Calculated properties

When the reaction [C4H9O3P]H* + RuO4 → [C4H9O3P]ORuO2(OH)* at a full inhibitor layer of butylphosphonic acid (bound by BuPO3H2 + OH* → PC4H10O3* + H2O; 3.4 per nm²) on amorphous SiO2 with 4.1 OH per nm² (1.45 nm² cell, gas at 10 Pa) is calculated with transition-state theory on r2SCAN+rVV10 (remark: not checked against measurements; one patch of a glass that a learned potential made; the slab has a lower form; with estimated vibrations), the activation energy of the reaction from the adsorbed state, from the local Arrhenius slope at 250 °C is 1.07 eV, the log10(ν / s⁻¹) of the reaction out of the adsorbed state at 250 °C is 12.2, the log10 of the surface reaction rate constant relative to the adsorbed state, k in s⁻¹, T = 250 °C is 1.9, the lg(k_rev/s⁻¹), T = 250 °C is -3.9 and the log10 of the reactive sticking coefficient at 250 °C is -8.7.
When the reaction N-H* + Hf(NMe2)4 → N-Hf(NMe2)3* + HNMe2 (Hf(NMe2)4 = tetrakis(dimethylamido)hafnium) at a full inhibitor layer of pivalic acid (bound by tBuCOOH + NH2* → C5H9O2* + NH3; 3.4 per nm²), less one molecule per cell, on NH2/NH-terminated amorphous Si3N4 (4.3 NH2/nm², 4.3 NH/nm²) (1.16 nm² supercell, gas pressure 10 Pa) is calculated with transition-state theory on HSE06-D3(BJ)//r2SCAN+rVV10 (remark: not checked against measurements; its edge-sharing tetrahedra may be unusually reactive; one patch of a glass that a learned potential made; the slab has a lower form; with estimated vibrations), the activation energy of the reaction from the adsorbed state, from the local Arrhenius slope at 250 °C is 2.60 eV, the log10 of the surface reaction rate constant relative to the adsorbed state, k in s⁻¹, T = 250 °C is -16.5, the lg(k_rev/s⁻¹), T = 250 °C is 9.3 and the log10 of the reactive sticking coefficient at 250 °C is -28.7.